{"compound": "Hg4AsP7", "space_group": "No. 1", "method": "r2SCAN", "static dielectric constant ε_0": 16.3}